According to r²SCAN, SnGe5 (space group P3m1) has a mean density of states in a window of roughly ±0.4 eV centred on E$_{F}$ of 0.050 states/eV per atom. At the PBE+D3(BJ) level, TiMoSe$_{4}$ (space group P-6m2, hexagonal) shows an a of 3.356 Å and a unit-cell parameter c of 12.46 Å.